DFT results

Calculations on Sr2Pt4CuSn3 (P-4m2) with DFT (r2SCAN) yield a Pt 5d PDOS per atom integrated over occupied states of 9.2, a Pt 5d-band center vs. E_F (occupied states) of -3.31 eV, a Cu 3d PDOS per atom integrated over occupied states of 9.8, a Cu 3d-band center vs. E_F (occupied states) of -2.28 eV, a Sn 5s PDOS per atom integrated over occupied states of 1.5 and a Sn 5s-band center vs. E_F (occupied states) of -7.87 eV. With r2SCAN+U, we obtain for RuCu₂Ba₃O₉ (#12) a Ba 5p PDOS per atom integrated over occupied states of 5.9, a Ba 5p-band center vs. E_F (occupied states) of -10.60 eV, a Cu 3d PDOS per atom integrated over occupied states of 9.1, a Cu 3d-band center vs. E_F (occupied states) of -3.90 eV, a Ru 4d PDOS per atom integrated over occupied states of 5.4 and a Ru 4d-band center vs. E_F (occupied states) of -5.48 eV. With r2SCAN+rVV10, we obtain for NpSbBr₆ (#5) a Np 6d PDOS per atom integrated over occupied states of 1.7, a Np 5f PDOS per atom integrated over occupied states of 4.2, a normalized first moment of the occupied Np 5f projected density of states about the VBM of -0.24 eV, a Sb 5s PDOS per atom integrated over occupied states of 2.0, a normalized first moment of the occupied Sb 5s projected density of states about the VBM of -8.53 eV and a Sb 5p PDOS per atom integrated over occupied states of 2.1. With DFT (r2SCAN), we obtain for Sn₃PdRu₂Mg₃ (#189) a Sn 5p PDOS per atom integrated over occupied states of 3.1 and a Sn 5p-band center vs. E_F (occupied states) of -3.41 eV. Calculations on Fr2AuO2 (I4/mmm) with r2SCAN+rVV10 yield an Au 5d PDOS per atom integrated over occupied states of 9.1, an Au 5d-band center vs. E_F (occupied states) of -3.94 eV, an O 2p PDOS per atom integrated over occupied states of 5.0 and an O 2p-band center vs. E_F (occupied states) of -2.60 eV. Calculations on IrEu₄ (#141) with DFT (r2SCAN) yield a Eu 5d PDOS per atom integrated over occupied states of 1.4, a Eu 5d-band center vs. E_F (occupied states) of -1.52 eV, a Eu 4f PDOS per atom integrated over occupied states of 6.8, a Eu 4f-band center vs. E_F (occupied states) of -0.43 eV, an Ir 5d PDOS per atom integrated over occupied states of 8.1 and an Ir 5d-band center vs. E_F (occupied states) of -2.37 eV. Calculations on NbTiYO₆ (#14) with DFT (r2SCAN) yield an Y 4d PDOS per atom integrated over occupied states of 1.1, a normalized first moment of the occupied Y 4d projected density of states about the VBM of -2.65 eV, a Ti 3d PDOS per atom integrated over occupied states of 1.9, a normalized first moment of the occupied Ti 3d projected density of states about the VBM of -2.71 eV, a Nb 4d PDOS per atom integrated over occupied states of 2.5 and a normalized first moment of the occupied Nb 4d projected density of states about the VBM of -3.57 eV. Calculations on SnInAgSe₃ (#63) with r2SCAN+rVV10 yield an Ag 4d PDOS per atom integrated over occupied states of 9.8, a normalized first moment of the occupied Ag 4d projected density of states about the VBM of -4.31 eV, an In 5s PDOS per atom integrated over occupied states of 1.0, a normalized first moment of the occupied In 5s projected density of states about the VBM of -6.23 eV, an In 5p PDOS per atom integrated over occupied states of 1.6 and a Sn 5s PDOS per atom integrated over occupied states of 1.8. Calculations on Ni₂CoCa₄C₅ (#12) with DFT (r2SCAN) yield a Co 3d PDOS per atom integrated over occupied states of 7.7, a normalized first moment of the occupied Co 3d projected density of states about the VBM of -2.01 eV, a Ni 3d PDOS per atom integrated over occupied states of 8.8, a normalized first moment of the occupied Ni 3d projected density of states about the VBM of -2.06 eV, a C 2p PDOS per atom integrated over occupied states of 3.5 and a normalized first moment of the occupied C 2p projected density of states about the VBM of -4.60 eV. Calculations on Cr₄GaZnS₈ (#216) with DFT (r2SCAN) yield a Zn 3d PDOS per atom integrated over occupied states of 10, a Zn 3d-band center vs. E_F (occupied states) of -8.24 eV, a Ga 4s PDOS per atom integrated over occupied states of 1.0, a Ga 4s-band center vs. E_F (occupied states) of -9.23 eV, a Ga 4p PDOS per atom integrated over occupied states of 1.6 and a Cr 3d PDOS per atom integrated over occupied states of 4.7. Calculations on WCrYO₆ (#163) with r2SCAN+U yield an O 2p PDOS per atom integrated over occupied states of 4.9 and a normalized first moment of the occupied O 2p projected density of states about the VBM of -3.36 eV. Calculations on barium zinc pyrovanadate (#14) with DFT (r2SCAN) yield a Ba 5p PDOS per atom integrated over occupied states of 5.9, a normalized first moment of the occupied Ba 5p projected density of states about the VBM of -9.90 eV, a Zn 3d PDOS per atom integrated over occupied states of 9.9, a normalized first moment of the occupied Zn 3d projected density of states about the VBM of -4.09 eV, a V 3d PDOS per atom integrated over occupied states of 3.0 and a normalized first moment of the occupied V 3d projected density of states about the VBM of -2.95 eV. Calculations on OsRuRbO₆ (#74) with DFT (r2SCAN) yield a Rb 4p PDOS per atom integrated over occupied states of 6.0, a Rb 4p-band center vs. E_F (occupied states) of -10.36 eV, a Ru 4d PDOS per atom integrated over occupied states of 5.6, a Ru 4d-band center vs. E_F (occupied states) of -4.41 eV, an Os 5d PDOS per atom integrated over occupied states of 5.0 and an Os 5d-band center vs. E_F (occupied states) of -5.66 eV. With DFT (r2SCAN), we obtain for Mg₂CaBaGe₂ (#164) a Ba 5p PDOS per atom integrated over occupied states of 6.0, a Ba 5p-band center vs. E_F (occupied states) of -14.00 eV, a Ge 4s PDOS per atom integrated over occupied states of 1.7, a Ge 4s-band center vs. E_F (occupied states) of -8.24 eV, a Ge 4p PDOS per atom integrated over occupied states of 4.5 and a Ge 4p-band center vs. E_F (occupied states) of -1.93 eV. Calculations on NpAc₂K₂S₆ (#12) with r2SCAN+rVV10 yield a Np 5f PDOS per atom integrated over occupied states of 3.9, a normalized first moment of the occupied Np 5f projected density of states about the VBM of -0.64 eV, a S 3p PDOS per atom integrated over occupied states of 4.7 and a normalized first moment of the occupied S 3p projected density of states about the VBM of -1.67 eV. Calculations on potassium tetrachlorozincate (#62) with r2SCAN+rVV10 yield a K 3p PDOS per atom integrated over occupied states of 6.0, a normalized first moment of the occupied K 3p projected density of states about the VBM of -11.50 eV, a Zn 3d PDOS per atom integrated over occupied states of 10, a normalized first moment of the occupied Zn 3d projected density of states about the VBM of -4.85 eV, a Cl 3p PDOS per atom integrated over occupied states of 5.7 and a normalized first moment of the occupied Cl 3p projected density of states about the VBM of -1.22 eV. With r2SCAN+U, we obtain for RbNpO₁₁N₃ (#167) a Rb 4p PDOS per atom integrated over occupied states of 6.0, a normalized first moment of the occupied Rb 4p projected density of states about the VBM of -8.07 eV, a Np 6d PDOS per atom integrated over occupied states of 1.6, a normalized first moment of the occupied Np 6d projected density of states about the VBM of -3.81 eV, a Np 5f PDOS per atom integrated over occupied states of 3.7 and a normalized first moment of the occupied Np 5f projected density of states about the VBM of -1.52 eV. With DFT (r2SCAN), we obtain for Ir₅RhY₆ (#65) an Y 4d PDOS per atom integrated over occupied states of 2.1, an Y 4d-band center vs. E_F (occupied states) of -2.82 eV, a Rh 4d PDOS per atom integrated over occupied states of 8.4, a Rh 4d-band center vs. E_F (occupied states) of -2.36 eV, an Ir 5d PDOS per atom integrated over occupied states of 8.1 and an Ir 5d-band center vs. E_F (occupied states) of -2.58 eV. Calculations on Cs8At3Br4 (C2/m) with r2SCAN+rVV10 yield a Cs 5p PDOS per atom integrated over occupied states of 6.0, a Cs 5p-band center vs. E_F (occupied states) of -10.74 eV, an At 6p PDOS per atom integrated over occupied states of 5.7, an At 6p-band center vs. E_F (occupied states) of -4.02 eV, a Br 4p PDOS per atom integrated over occupied states of 5.8 and a Br 4p-band center vs. E_F (occupied states) of -4.54 eV. With DFT (r2SCAN), we obtain for AgMgLa₃ (#63) a La 5d PDOS per atom integrated over occupied states of 2.4, a La 5d-band center vs. E_F (occupied states) of -1.12 eV, a La 4f PDOS per atom integrated over occupied states of 0.1, a La 4f-band center vs. E_F (occupied states) of -0.77 eV, an Ag 4d PDOS per atom integrated over occupied states of 9.7 and an Ag 4d-band center vs. E_F (occupied states) of -4.71 eV. With DFT (r2SCAN), we obtain for Sn₂In₃Ag (#65) an Ag 4d PDOS per atom integrated over occupied states of 9.8, an Ag 4d-band center vs. E_F (occupied states) of -5.21 eV, an In 5s PDOS per atom integrated over occupied states of 1.4, an In 5s-band center vs. E_F (occupied states) of -4.47 eV, an In 5p PDOS per atom integrated over occupied states of 1.7 and an In 5p-band center vs. E_F (occupied states) of -3.82 eV. With r2SCAN+rVV10, we obtain for C₈H₁₂CdN₁₀O₂ (#9) a N 2p PDOS per atom integrated over occupied states of 3.5, a normalized first moment of the occupied N 2p projected density of states about the VBM of -4.27 eV, a H 1s PDOS per atom integrated over occupied states of 0.7 and a normalized first moment of the occupied H 1s projected density of states about the VBM of -4.78 eV. With DFT (r2SCAN), we obtain for PtIrYGe₂ (#129) a Ge 4s PDOS per atom integrated over occupied states of 1.4, a Ge 4s-band center vs. E_F (occupied states) of -9.63 eV, a Ge 4p PDOS per atom integrated over occupied states of 2.9 and a Ge 4p-band center vs. E_F (occupied states) of -4.33 eV. With DFT (r2SCAN), we obtain for GaPdBaGe₂ (#119) a Ga 4p PDOS per atom integrated over occupied states of 2.2, a Ga 4p-band center vs. E_F (occupied states) of -4.26 eV, a Ge 4s PDOS per atom integrated over occupied states of 1.4, a Ge 4s-band center vs. E_F (occupied states) of -8.60 eV, a Ge 4p PDOS per atom integrated over occupied states of 3.0 and a Ge 4p-band center vs. E_F (occupied states) of -3.01 eV. With DFT (r2SCAN), we obtain for In7RhGeO8 (F-43m) a Ge 4s PDOS per atom integrated over occupied states of 0.6, a normalized first moment of the occupied Ge 4s projected density of states about the VBM of -8.32 eV, a Ge 4p PDOS per atom integrated over occupied states of 1.0, a normalized first moment of the occupied Ge 4p projected density of states about the VBM of -5.27 eV, an O 2p PDOS per atom integrated over occupied states of 4.9 and a normalized first moment of the occupied O 2p projected density of states about the VBM of -3.84 eV. Calculations on Pd₂LaGe₂ (#129) with DFT (r2SCAN) yield a Ge 4s PDOS per atom integrated over occupied states of 1.4, a Ge 4s-band center vs. E_F (occupied states) of -8.77 eV, a Ge 4p PDOS per atom integrated over occupied states of 2.8 and a Ge 4p-band center vs. E_F (occupied states) of -3.08 eV. Calculations on Sm4Fe3B6 (C2/m) with DFT (r2SCAN) yield a Sm 5d PDOS per atom integrated over occupied states of 2.3, a Sm 5d-band center vs. E_F (occupied states) of -2.28 eV, a Fe 3d PDOS per atom integrated over occupied states of 6.7, a Fe 3d-band center vs. E_F (occupied states) of -2.35 eV, a B 2p PDOS per atom integrated over occupied states of 2.5 and a B 2p-band center vs. E_F (occupied states) of -4.44 eV. Calculations on Sn₂CuPd₄Sr (#166) with DFT (r2SCAN) yield a Pd 4d PDOS per atom integrated over occupied states of 9.4, a Pd 4d-band center vs. E_F (occupied states) of -3.21 eV, a Cu 3d PDOS per atom integrated over occupied states of 9.8, a Cu 3d-band center vs. E_F (occupied states) of -2.45 eV, a Sn 5s PDOS per atom integrated over occupied states of 1.4 and a Sn 5s-band center vs. E_F (occupied states) of -7.98 eV. With DFT (r2SCAN), we obtain for ZrNaRb₂OF₅ (#107) a Rb 4p PDOS per atom integrated over occupied states of 6.0, a normalized first moment of the occupied Rb 4p projected density of states about the VBM of -8.52 eV, a Zr 4d PDOS per atom integrated over occupied states of 1.7, a normalized first moment of the occupied Zr 4d projected density of states about the VBM of -2.79 eV, an O 2p PDOS per atom integrated over occupied states of 4.9 and a normalized first moment of the occupied O 2p projected density of states about the VBM of -0.20 eV. With r2SCAN+rVV10, we obtain for C₁₃H₆F₄I₂N₂S (#2) a S 3p PDOS per atom integrated over occupied states of 4.4, a normalized first moment of the occupied S 3p projected density of states about the VBM of -1.89 eV, an I 5p PDOS per atom integrated over occupied states of 4.9, a normalized first moment of the occupied I 5p projected density of states about the VBM of -2.16 eV, a F 2p PDOS per atom integrated over occupied states of 5.2 and a normalized first moment of the occupied F 2p projected density of states about the VBM of -6.98 eV. With r2SCAN+U, we obtain for NpInSr₂O₆ (#14) an In 5s PDOS per atom integrated over occupied states of 0.6, a normalized first moment of the occupied In 5s projected density of states about the VBM of -6.10 eV, an In 5p PDOS per atom integrated over occupied states of 0.7, a normalized first moment of the occupied In 5p projected density of states about the VBM of -4.26 eV, a Np 6d PDOS per atom integrated over occupied states of 1.7 and a normalized first moment of the occupied Np 6d projected density of states about the VBM of -4.00 eV. With DFT (r2SCAN), we obtain for Mn₃U₂Si₅ (#128) a Si 3p PDOS per atom integrated over occupied states of 2.7 and a Si 3p-band center vs. E_F (occupied states) of -3.83 eV.